Computed values

r²SCAN run on In6Se3S2 [R-3m] finished: theoretical band gap = 0.0 eV
r²SCAN run on ZnGaAlS4 [I-4], at 2 GPa finished: volume per atom = 20 Å³ per atom
MACE-MPA-0 (machine-learned potential) run on LiMnSb [P4/nmm] (remark: not the ground state) finished: formation energy = -0.1 eV atom⁻¹
r²SCAN+SOC run on Cu2Au3Sn [Cmmm] finished: electronic density of states near the Fermi level (within about 0.2 eV) = 0.284 states/eV per atom
SevenNet-0 (machine-learned potential) run on Fe3CoNi12 [P4/mmm] finished: formation energy = 0.0 eV atom⁻¹
r²SCAN run on NbNi7 [P-6m2] finished: B0 = 226 GPa
MACE-MPA-0+D3(BJ) (machine-learned potential) run on LiZrCoSi [F-43m], on the lattice of LiZrIrSi finished: polycrystalline shear modulus in the Voigt-Reuss-Hill approximation = 70.81 GPa, Young's modulus (Voigt–Reuss–Hill average) = 165.7 GPa, single-crystal elastic constant C11 = 154.4 GPa, single-crystal elastic constant C12 = 48.27 GPa, single-crystal elastic constant C44 = 85.88 GPa, Voigt-Reuss-Hill Poisson ratio ν_VRH = 0.170
BEEF-vdW run on In3GaAs4 [I4/mmm], +0.8% biaxial strain in the (001) plane finished: electronic density of states near the Fermi level (within about 0.2 eV) = 0.576 states/eV per atom
MACE-MPA-0 (machine-learned potential) run on La6Sn3O2 [I4/mmm] finished: volume per atom = 29 Å³ per atom
BEEF-vdW run on Y2TeS [P6_3/mmc] finished: lowest optical-branch frequency at the BZ center (negative for an imaginary mode) = 74.16 cm⁻¹
PBEsol run on CsLi2Cl3 [P-4m2] finished: theoretical Eg^dir = 5.502 eV
HSE06 run on Mg2CdZnS4 [P3m1], -1.2% biaxial strain in the (0001) plane finished: a-axis length = 3.953 Å, c = 26.38 Å, density ρ = 3.299 g cm⁻³, mean distance to the closest neighbouring atom = 2.417 Å, distance from zinc to the closest atom in its first coordination shell = 2.343 Å, longest Zn–neighbour distance in the first coordination sphere = 2.401 Å
optB86b-vdW run on Fe6GaCd [P4/mmm] (remark: doubtful: it includes the strain energy of another functional's geometry) finished: formation energy = 0.1 eV atom⁻¹
vdW-DF-cx run on TaMn2S6 [C2/m], no spin (remark: doubtful: it includes the strain energy of another functional's geometry) finished: energy relative to the FM-initialized state = 335.9 meV per Mn atom
GFN1-xTB (tight binding) run on PbGeSi4N8 [I-4] finished: me* = 0.85 m₀
LDA run on inverse Heusler Mn2CoGe [F-43m], -1.5% biaxial strain in the (001) plane finished: electronic density of states near the Fermi level (within about 0.2 eV) = 0.829 states/eV per atom, ⟨vF⟩ = 1.297 10⁵ m/s, spin polarisation near the Fermi level = 86.67 %, maximum site-projected spin moment = 2.431 Bohr magnetons, MCA energy (positive for easy-axis anisotropy) = 0.032 meV atom⁻¹, Ku = 0.479 MJ/m³
HISS run on Lu2Cu2SrPbS6 [Amm2] (remark: doubtful) finished: me* = 0.60 m₀
HSE06 run on Sr3CdPtO6 [R-3c] finished: theoretical band gap = 3.8 eV
r²SCAN run on Mn2B2Ge [Cmmm] finished: electronic density of states near the Fermi level (within about 0.2 eV) = 0.714 states/eV per atom, spin polarisation near the Fermi level = -34.33 %, maximum site-projected spin moment = 2.110 Bohr magnetons
revTPSS run on Cd3Hg2S4Se [I-4m2] (remark: doubtful: the gap is so narrow that the bands may be inverted) finished: hole conductivity effective mass (directional harmonic mean) = 0.133 m₀
HSE06 run on AlB2-type ZrB2 [P6/mmm], -2% uniaxial strain along [0001] finished: theoretical band gap = 0.0 eV
HSE06 run on YLuH2O2S2 [Pm], +2.4% biaxial strain in the (001) plane, other dimensions held finished: me* = 1.45 m₀
r²SCAN run on MgTiN2 [P3m1] (remark: doubtful) finished: me* = 1.39 m₀
r²SCAN run on Ta2Cr3C2N3 [P3m1], -1.5% biaxial strain in the (0001) plane finished: out-of-plane strain normal to (0001) = 0.642 %